Computed values

At the r2SCAN meta-GGA level, La2NiCdO6 (R-3) (R-3 ordered phase, 50% dissimilar pairs) shows a D_calc of 7.022 g cm⁻³, a mean nearest-neighbour distance of 2.028 Å, a cell parameter a of 5.764 Å and a c of 26.87 Å.

According to HSE06 hybrid DFT, CsCl-type SrSe (Pm-3m) has a D_calc of 5.039 g cm⁻³, a mean nearest-neighbour distance of 3.292 Å, a cell parameter a of 3.801 Å and an avg. NN distance at the Sr site (8 neighbors) of 3.292 Å. Experimentally, SrSe (Fm-3m) has a density of 4.54 g/cm³.

At the HSE06 hybrid DFT level, MgCdZn4Se6 (Cm) shows a D_calc of 4.904 g cm⁻³, a mean nearest-neighbour distance of 2.495 Å, a cell parameter a of 7.125 Å, a cell length b of 12.35 Å, a c of 6.713 Å and a conventional unit-cell parameter β of 90.03 deg.

At the r2SCAN meta-GGA level, PtI3 (P321) (remark: doubtful) shows a D_calc of 6.847 g cm⁻³. In the lab, PtI3 (C2/c) shows a density of 7.414 g/cm³.

At the r2SCAN meta-GGA level, Zr3CP (Cmcm) shows a D_calc of 6.313 g cm⁻³, a mean nearest-neighbour distance of 2.376 Å, a cell parameter a of 3.478 Å, a cell length b of 11.05 Å, a c of 8.672 Å and an avg. NN distance at the Zr site (2 neighbors) of 2.314 Å.

At the DFT (PBEsol) level, Co3Ni (I4/mmm) (P = 2 GPa) shows a D_calc of 9.485 g cm⁻³, a mean nearest-neighbour distance of 2.438 Å and a mean first-shell distance at the Co site of 2.551 Å.

At the r2SCAN meta-GGA level, Lu2Zn3Si (Fmmm) shows a D_calc of 8.737 g cm⁻³, a mean nearest-neighbour distance of 2.630 Å, a cell parameter a of 6.975 Å, a cell length b of 8.502 Å, a c of 14.72 Å and an avg. NN distance at the Lu site (14 neighbors) of 3.079 Å.

According to r2SCAN meta-GGA, In4NP2As (C2) has a D_calc of 5.431 g cm⁻³, a mean nearest-neighbour distance of 2.388 Å, a cell parameter a of 8.118 Å, a cell length b of 22.62 Å, a c of 5.739 Å and a conventional unit-cell parameter β of 134.9 deg.